Within HSEsol, a 2D form of Mo2S3Se is found to have a computed minimum direct band gap of 2.246 eV.

Within PBE, Sc2CS in P3m1 is found to have a computed minimum direct band gap of 1.345 eV.

Ge2SeTe in R-3m was studied in PBEsol (remark: doubtful: the gap is so narrow that the bands may be crossed or inverted), where its computed minimum direct band gap equals 0.105 eV.

SrGaSnH in P3m1 was studied in HSE06@PBE, where its computed minimum direct band gap equals 0.945 eV.

A sheet of LiBr (+0.8% biaxial strain in its plane) was studied in PBEsol, where its computed minimum direct band gap equals 5.355 eV.

Within PBEsol, AuLiTe4 in P2/c (on the lattice of AuAgTe4) is found to have a computed minimum direct band gap of 0.660 eV.

Within HSE06@PBE, Tl6NbAsSe8 in P-43m is found to have a computed minimum direct band gap of 1.831 eV.

HfTi2GeO8 in Pm was studied in HSE06, where its computed minimum direct band gap equals 5.244 eV.

Within PBEsol, BaSrZrSnO6 in F-43m is found to have a computed minimum direct band gap of 4.278 eV.

Within PBE0, MgGeTe3 in Pm (+1.2% biaxial strain in the (001) plane) is found to have a computed minimum direct band gap of 1.639 eV.

Hf3Si3N8 in Pm was studied in PBE, where its computed minimum direct band gap equals 2.189 eV.

Within GW (G0W0 from PBE), GeSiO4 in Cmmm (+0.8% biaxial strain in the (001) plane) is found to have a computed minimum direct band gap of 4.931 eV.